Computed values

r2SCAN, for the best-conducting or the mean polarisation run on Ti4GaC3 MAX phase (remark: above a zero of ε1 at 0.88 eV that is too damped to count) finished: lowest plasmon energy (best-conducting or mean polarization) = 12.31 eV
DFT-r2SCAN run on Lu2ZrO5 in C2/m (remark: with a line 70% as strong at 342 cm⁻¹) finished: frequency of the most intense Raman mode in the 120–400 cm⁻¹ range = 184 cm⁻¹
r2SCAN+rVV10 run on NaRh6Sb4 in P-6m2 finished: E_f = -0.48 eV per atom
HSE06, on the structure from r2SCAN+U, of the electrons alone, at long wavelengths run on Cs4FeMo3O12 in Cc finished: birefringence = 0.036, refractive index (RI) = 1.705
r2SCAN+rVV10 run on Sc3MgAu4(111) in Im-3m finished: specific surface energy = 1.50 J/m^2
linear response in r2SCAN run on Y2ZrPd3Al3 in Amm2 finished: total EPC strength = 0.58
DFT-HSE06 run on LiNbO3-type MgTiO3 in R3c finished: calculated E_gap = 5.18 eV [observed: MgTiO3 (R-3): band gap 3.7 eV (298 K)]
DFT-r2SCAN run on Sr4Se3 in Pm-3m finished: E_f = -1.97 eV per atom